r2SCAN run on Mn at the (20-21)[1-210] symmetric tilt grain boundary of hcp Ru, Ru-site substitution at the site of greatest compression, GB area per solute 0.72 nm² (remark: this method missed its lab check) finished: ΔE_seg (bulk Ru substitutional reference, negative = exothermic segregation) = -0.11 eV